## Zn4Te3Se [P-43m]
B1WC results
remark: doubtful: it includes the strain energy of another functional's geometry
excess enthalpy over a mechanical mixture of F-43m ZnTe and F-43m ZnSe: 17.12 meV atom⁻¹